## bare TiN(100) surface versus an amorphous SiO2 surface with 4.1 OH per nm², initial uptake of (2,4-dimethylpentadienyl)(ethylcyclopentadienyl)ruthenium after the inhibitor trimethoxy(propyl)silane (100 Pa; a full layer wherever it stays), gas-phase precursor at a pressure of 10 Pa
transition-state theory on optB88-vdW//r²SCAN+rVV10 (no better than guessing on published processes) results
remark: r2SCAN+rVV10 missed its lab check on sticking probabilities; first steps on ideal surfaces, not a film's selectivity; one patch of a glass that a learned potential made; the limits are for a further step that takes 1 s or no time; the slab has a lower form; this approach missed its lab check on selectivity; uptake on SiO2 is rough; uptake on TiN(100) may be too high
lower limit of the base-10 logarithm of the rate of uptake on TiN(100) relative to that on SiO2 at 150 °C: -34.4
lower limit of the base-10 logarithm of the rate of uptake on TiN(100) relative to that on SiO2 at 250 °C: 28.9
lower limit of the base-10 logarithm of the rate of uptake on TiN(100) relative to that on SiO2 at 350 °C: 22.4
upper limit of lg(R_TiN(100)/R_SiO2) at T = 150 °C: -30.1
upper limit of lg(R_TiN(100)/R_SiO2) at T = 250 °C: 30.7
upper limit of lg(R_TiN(100)/R_SiO2) at T = 350 °C: 25.8

## gaseous GaMe2F, name: fluorodimethylgallium
CCSD(T)//ωB97X-D3(BJ) results
IE_v: 10.44 eV

## underdense amorphous InGaZnO4 of density 5.24 g/cm³, H atom (neighbours In at 1.86 Å (which has 5 O), In at 2.09 Å (4 O); nearest O at 2.53 and 2.59 Å) at interstitial H (charge -1; as H on metal; nearest metals In at 1.9 Å, In at 2.1 Å, Ga at 3.1 Å, Ga at 3.1 Å and Zn at 3.4 Å)
r²SCAN results
remark: such values missed their lab check, which had only other elements; a learned potential made the glass; usually not the lowest form at this charge
C_Q(²H): 0.032 MHz
electric field gradient asymmetry parameter: 0.87

## gas-phase dissociative electron attachment e⁻ + SnCl3(NHtBu) → SnCl3 + NHtBu⁻
ωB97M-V//ωB97X-D3(BJ) results
remark: not checked against measurements
Eth (thermochemical, 0 K): 2.16 eV

## amorphous Al2O3 with 7.2 OH per nm², reaction O-H* + Ru(EtCp)2 → O-Ru(EtCp)* + EtCpH (Ru(EtCp)2 = bis(ethylcyclopentadienyl)ruthenium) at a full inhibitor layer of (dimethylamino)trimethylsilane (bound by SiMe3(NMe2) + H* → SiC3H9* + C2H7N; 2.7 per nm²), less one molecule per cell,, 1.11 nm² cell
rev-vdW-DF2//r²SCAN+rVV10 results
remark: not checked against measurements; an unconfirmed saddle; one patch of a glass that a learned potential made; the slab has a lower form
apparent activation energy relative to the separated reactants: 2.03 eV
activation barrier relative to the adsorbed state: 2.86 eV
TS energy on the inhibited surface relative to that on the uninhibited surface, each at its best site: 1.09 eV

## ZrO2 (P42/nmc), Pt on Zr's site, in the growth that favours it most, with chemical potentials relative to the elements of 0 eV for Pt and -8.96 eV for Zr
r²SCAN with HSE06 band edges results
remark: not checked against measurements
charge-state +5 formation energy (EF at the VB maximum): -4.25 eV
charge-state +4 formation energy (EF at the VB maximum): -3.59 eV
charge-state +3 formation energy (EF at the VB maximum): -2.75 eV
charge-state +2 formation energy (EF at the VB maximum): -0.98 eV
charge-state +1 formation energy (EF at the VB maximum): 0.20 eV
charge-state 0 formation energy (EF at the VB maximum): 1.87 eV

## metal–insulator–metal stack of o-Hf0.5Zr0.5O2 and two W(001) contacts, enriched in oxygen by 6.0 atoms per nm², O atom (bonded to 2 Zr at 2.02 to 2.04 Å and 1 W at 2.17 Å; 2.7 Å from the defect's centre; 2.1 Å into the orthorhombic Hf0.5Zr0.5O2 from the electrode's outer plane that the polarization points towards) at Cl on O's site (1.5 Å into the orthorhombic Hf0.5Zr0.5O2 from the electrode's outer plane that the polarization points towards) in a stack
r²SCAN ΔSCF results
remark: atoms' shifts narrowly missed their lab check; one small model of the interface; the stack has a lower, rebuilt form; includes a wider rearrangement of the stack; the oxide's binding energies are probably too high
Fermi-level-referenced O 1s binding energy (calibrated with one measured line): 530.39 eV

## amorphous gallium zinc oxide with an atomic Ga:Zn ratio of 5:1, O atom (bonded to 2 Ga and 1 Zn; to 1 Ga and 2 Zn without the defect; 3.75 Å from the defect) at interstitial H (charge +1; as a hydroxyl; nearest metals Ga at 2.4 Å, Ga at 2.6 Å, Ga at 2.6 Å, Ga at 2.8 Å and Ga at 3.4 Å)
HSE06 on r²SCAN geometries results
remark: such values missed their lab check; a learned potential made the glass; includes a lasting rearrangement of the glass
¹⁷O quadrupole coupling constant (C_Q): 3.60 MHz